We ran HSE06 on near-interface Zn_Hf in an a-HfO2/a-InGa3Zn2O8 stack (2.5 Å deep in the a-HfO2 layer measured from interface 2, bonded to 6 O) (remark: one site in one model; a metastable level; the glass itself may hold the carrier; includes a wider rearrangement of the stack; involves a charge at which the stack's own anions bond to each other; not converged with the cell's size; this method missed its lab check) and found that its transition level above valence band of amorphous InGa3Zn2O8 (+1/0) is 0.81 eV, its transition level below conduction band of amorphous InGa3Zn2O8 (+1/0) is 2.05 eV, its transition level above valence band of amorphous HfO2 (+1/0) is 0.73 eV and its transition level below conduction band of amorphous HfO2 (+1/0) is 4.83 eV.